Within MACE-MPA-0+D3(BJ) (machine-learned potential), a freestanding sheet of PbZrS2F2 (space group No. 99) (layer count 1) is found to have a cleaving energy of 1.0 J m-2.